Computed values

crystal; system; theory; remark; shortest bond length Al-O [Å]; longest bond length Al-O [Å]; bond length Al-Cl (to the adsorbate) [Å]
bare, unpassivated (0001) surface of the α polymorph of Al2O3; "surface Al atom (bonded to 3 O, and to Cl of the adsorbate; 0.3 Å above the adsorbate-free surface's top heavy atom; one of 3 alike) beside reacted WCl6 (split into Cl5OW (with O from the slab, on Al) and Cl (on Al)), coverage 0.73 per nm²"; r2SCAN+rVV10; other products may be lower; 1.72; 1.73; 2.29